Computed values

| formula | system | functional | remark | n$_s$(defect) − n$_s$(no defect) within the same atom's sphere |
|---|---|---|---|---|
| amorphous phase of InGaZnO$_4$ (270 K/ps quench) | In atom (with a share of the trapped electrons; neighbours O at 2.02, 2.09 and 2.29 Å; nearest metal Zn at 2.68 Å; 1.43 Å from the defect) at an O vacancy (charge 0; the missing O was bonded to 1 In and 3 Zn; nearest metals In at 1.4 Å, Zn at 1.7 Å, Zn at 2.1 Å, Zn at 2.4 Å and Ga at 3.7 Å) | DFT-r2SCAN | a learned potential made the glass | 0.15 |